Q: What does r²SCAN+rVV10 give for the etch step *Zn + *SH + HI(g) → *Zn-I + H2S(g) (HI turning SH into H2S) on zb-ZnS(110) with 1 ML H<sub>2</sub>S (one per top Zn), a third of the H<sub>2</sub>S dissociated to SH + H (1.22 nm² supercell)?
A: The final-state Zn-I distance between the intended bonding atoms is 4.65 angstrom.